DFT results

Calculations on gaseous [YBr3]2 with PBE0-D3(BJ) yield a shortest Y-Br bond length (center to ligand) of 2.569 Å, a longest yttrium-bromine distance from centre to ligand of 2.778 Å, an intrinsic atomic orbital charge on the central Y of 1.06 e, a central-atom Y charge from Bader charge analysis of 2.05 e and a separation of the two central atoms of 4.007 Å.